DFT results

Crystal, System, Theory, Remark, Result
amorphous SiO2 surface with an OH density of 4.1 nm⁻², "reaction O-H* + Si(NCO)4 → O-Si(NCO)3* + HNCO, in-plane cell area 1.45 nm²", optB88-vdW//r2SCAN+rVV10, r2SCAN+rVV10 missed its lab check on barriers; one patch of a glass that a learned potential made; the slab has a lower form, apparent barrier (transition state vs. separated reactants) 0.18 eV
bare W(110), "reaction [C4H10O3P]H* + MoCl5 → [C4H10O3P]MoCl4* + HCl at a full inhibitor layer of butylphosphonic acid (bound by BuPO3H2 → PC4H10O3* + ½ H2; 5.4 per nm²), 1.48 nm² cell", rev-vdW-DF2//r2SCAN+rVV10, "not checked against measurements; from a constrained structure, not a true saddle", apparent barrier (transition state vs. separated reactants) 1.09 eV
β-Si3N4(0001) with surface group densities of 6.0 nm⁻² (OH) and 6.0 nm⁻² (NH), "reaction Ru(tmm)(CO)3 → Ru(tmm)(CO)2* + CO (Ru(tmm)(CO)3 = tricarbonyl(trimethylenemethane)ruthenium) at a full inhibitor layer of (dimethylamino)trimethylsilane (bound by SiMe3(NMe2) + H* → SiC3H9* + C2H7N; 2.0 per nm²), less one molecule per cell,, in-plane cell area 1.50 nm²", rev-vdW-DF2//r2SCAN+rVV10, not checked against measurements; an unconfirmed saddle; the slab has a lower form, "apparent barrier (transition state vs. separated reactants) 1.08 eV; activation barrier relative to the adsorbed state 1.65 eV; ETS(inhibited) − ETS(uninhibited), each at its best site -0.15 eV"
clean cobalt (0001) surface, "reaction MoO2Cl2 → MoOCl2* + O* at a full inhibitor layer of (dimethylamino)trimethylsilane (bound by SiMe3(NMe2) → SiC5H14N* + ½ H2; 2.0 per nm²), in-plane cell area 1.47 nm²", rev-vdW-DF2//r2SCAN+rVV10, not checked against measurements; its electronic state is in doubt, "apparent barrier (transition state vs. separated reactants) -1.47 eV; activation barrier relative to the adsorbed state 0.90 eV; ETS(inhibited) − ETS(uninhibited), each at its best site -0.01 eV"
clean TiN (100) facet, "reaction [C4H7O]* + Ru(dmbd)(CO)3 → [C4H7O]Ru(dmbd)(CO)2* + CO (Ru(dmbd)(CO)3 = tricarbonyl(2,3-dimethylbutadiene)ruthenium) at a full inhibitor layer of butanal (bound by butanal → C4H7O* + ½ H2; 5.6 per nm²), less one molecule per cell,, in-plane cell area 1.78 nm²", r2SCAN+rVV10, "not checked against measurements; from a constrained structure, not a true saddle", apparent barrier (transition state vs. separated reactants) 3.14 eV
"model native oxide of Cu: Cu2O(100), bridging OH coverage 5.6 per nm²", "reaction MoO2Br2 → MoO2Br* + Br* (with one of the surface's OH pulled off it and onto the Mo), in-plane cell area 1.43 nm²", HSE06-D3(BJ)//r2SCAN+rVV10, r2SCAN+rVV10 missed its lab check on barriers, apparent barrier (transition state vs. separated reactants) -0.91 eV
amorphous HfO2 with 6.7 OH per nm², "reaction MoO2Cl2 → MoO2Cl* + Cl* at a full inhibitor layer of trimethoxy(propyl)silane (bound by Si(nPr)(OMe)3 + H* → SiC5H13O2* + CH4O; 2.5 per nm²), 1.19 nm² cell", rev-vdW-DF2//r2SCAN+rVV10, "not checked against measurements; from a constrained structure, not a true saddle; one patch of a glass that a learned potential made; the top may be a constrained point on the way into the layer", "apparent barrier (transition state vs. separated reactants) 0.08 eV; ETS(inhibited) − ETS(uninhibited), each at its best site 1.43 eV"
organosilicate glass (SiCOH) with two methyl groups to three Si (modelled as Si27C18O45H54), "reaction Si-CH3 + NH3 → Si-NH2 + CH4 of one molecule with one Si-CH3 bond, at one 1.83 Å bond picked for a low transition state, with the attacked Si bonded to 3 O and 1 C, and the leaving C to 3 H and 1 Si at angles of 110°, 110° and 112° to the bond", PBE0-D3(BJ) on r2SCAN+rVV10 geometries, "barely checked against measurements; the glass is a bond-switching model; probably about 0.2 eV too low, to judge by coupled cluster on molecules", relative TS energy ΔETS (w.r.t. the gas-phase reactant and guest-free glass) 1.85 eV; E_act with respect to the molecule's most favorable state next to the bond 1.54 eV